Calculated properties

When Tl<sub>3</sub>AsS<sub>3</sub> (space group P2<sub>1</sub>3) (temperature: 300) is calculated with Boltzmann equation in PET-MAD, on a structure that the potential relaxed and DFT didn't, the mean lattice thermal conductivity at 300 K by the Boltzmann equation in a learned potential is 0.32 W/(m K), the lattice thermal conductivity in its best direction at 300 K by the Boltzmann equation in a learned potential is 0.32 W/(m K), the lattice thermal conductivity in its worst direction at 300 K by the Boltzmann equation in a learned potential is 0.32 W/(m K), the ratio of the best direction's lattice thermal conductivity to the worst's at 300 K by the Boltzmann equation in a learned potential is 1.00, the mean lattice thermal conductivity with one isotope of each element at 300 K by the Boltzmann equation in a learned potential is 0.32 W/(m K) and the mean width of the phonons, as a share of their frequency, at 300 K by the Boltzmann equation in a learned potential is 7.69 %.
When Ti<sub>4</sub>Fe<sub>5</sub>Sb<sub>4</sub> (space group P-43m) (double counting: fixed, bands: r2scan, kelvin: 600) is calculated with r2SCAN+DMFT at 600 K with a fixed double counting (remark: with mostly assumed scattering), the paramagnet's electronic thermal conductivity at 600 K by DMFT is 5.1 W/(m K).
We ran HSE06 on zinc-blende ZnS (space group F-43m) and found that its computed least direct gap is 3.28 eV, its density is 4.05 g/cm³ and its energy above competing phases is -604 meV/atom. Experiment gives ZnS (F-43m) a band gap of 3.7 eV (zincblende, 300 K) and a density of 4080 kg/m³ (polycrystal, standard CVD).
When HfZrO (space group Cmmm) is calculated with r2SCANh, the formation energy is -1.87 eV/atom.
We ran harmonic phonons in HSE06 (as a correction to r2SCAN's) on SrGa<sub>2</sub>O<sub>4</sub> (strontium gallate) (space group Pnma) (element: Sr) and found that its root-mean-square displacement of Sr along one axis at 0 K by HSE06 is 0.0358 Å and its root-mean-square displacement of Sr along one axis at 298 K by HSE06 is 0.066 Å.
We ran r2SCAN+U on FeTaO<sub>4</sub> (iron orthotantalate) (space group I4<sub>1</sub>md) and found that its largest longitudinal piezoelectric strain coefficient is 1.4 pC/N, its largest longitudinal piezoelectric stress coefficient is 0.55 C/m², its largest transverse coefficient e31,f of a clamped film is 0.11 C/m², its hydrostatic piezoelectric coefficient is 1.0 pC/N, its least principal strain coefficient in a field along the polar axis is -0.2 pC/N and its largest piezoelectric shear coefficient is 2.2 pC/N.
We ran r2SCAN on Dy<sub>2</sub>CdGe<sub>2</sub> (space group P4/mbm) and found that its phonon-limited resistivity at 300 K along the best direction in r2SCAN is 34.57 μΩ cm, its ratio of the highest to the lowest resistivity by direction in r2SCAN is 1.31, its phonon-limited resistivity at 77 K by Ziman's formula in r2SCAN is 7.47 μΩ cm, its rise of the phonon-limited resistivity with temperature at 300 K in r2SCAN is 0.352 % per K, its Drude lifetime of the electrons at 300 K in r2SCAN is 13.3 fs and its plasma energy in r2SCAN is 3.00 eV.
When KVO<sub>3</sub> (potassium vanadium trioxide) (space group Pbcm) (temperature: 300) is calculated with Boltzmann equation in r2SCAN+U, the mean width of the phonons, as a share of their frequency, at 300 K by the Boltzmann equation in r2SCAN+U is 9.73 %.
We ran phonons at Γ and the response to a field (r2SCAN) on TlCuHfS<sub>3</sub> (space group P2<sub>1</sub>/m) (temperature: 900, bands: hse06, carriers: electrons, doping: 19) and found that its static permittivity, as AMSET was given it is 23.1 and its polar phonon's effective energy is 22 meV.
When a (11-24) slab of LiHf<sub>2</sub>Ta<sub>3</sub>P<sub>6</sub> (space group P6<sub>3</sub>/mcm) is calculated with r2SCAN, the surface energy is 1.36 J/m2.
We ran r2SCAN+D4 on Zr2Al4C5 (space group R-3m) and found that its magnetic moment is 0.00 μB/atom.
We ran r2SCAN on a (110) slab of CsRbHf<sub>6</sub>O<sub>13</sub> (space group Cm) and found that its surface energy is 0.93 J/m2.
We ran PBEsol on KNaTaWO<sub>6</sub> (space group R3m) and found that its density is 7.16 g/cm³ and its states at Fermi level is 0.15 per eV per atom.
We ran r2SCAN+rVV10 on RaTe<sub>3</sub> (space group P-42<sub>1</sub>m) and found that its density is 6.83 g/cm³, its energy above competing phases is -31 meV/atom and its cohesive energy is 3.32 eV/atom.
When Fe<sub>4</sub>Ga<sub>11</sub>Ge (space group P2/m) (double counting: fixed, bands: r2scan, kelvin: 600) is calculated with r2SCAN+DMFT at 600 K with a fixed double counting, paramagnetic, with an assumed rate for phonons (remark: with mostly assumed scattering), the resistivity at 600 K by DMFT is 619 μΩ cm.
When LaZn<sub>3</sub>Si (space group I4mm) is calculated with r2SCAN, the volume is 18.7 Å³/atom.